DFT results

r²SCAN shifted to the HSE06 gap gives Sr2LaTaO6 (#14) a direct absorption onset at α = 1 μm⁻¹ of 5.71 eV, a calculated absorption onset relative to the band gap of 0.39 eV, a direct absorption onset at α = 10 μm⁻¹ of 5.96 eV, an α at 589 nm (direct transitions only) of 0.00 per μm and a theoretical maximum power conversion efficiency of a 0.5 μm thick solar cell from direct absorption of 0.0 %.